Calculated properties

orthorhombic Ni6CuIn2Au3 [Pmm2] | GGA-PBEsol | N(E) within ~0.4 eV of EF 0.802 states/eV per atom
GaAl [R-3m] | PBE+SOC | N(E) within ~0.4 eV of EF 0.409 states/eV per atom